Computed values

Ag6AlIn5O12 [P-31m] was studied in DFT-PBEsol (remark: doubtful), where its harmonic average of the effective mass of holes over crystal directions equals 2.208 m0.
Within r2SCAN+rVV10, Al2B4PN5 [C222] is found to have a harmonic average of the effective mass of holes over crystal directions of 0.671 m0.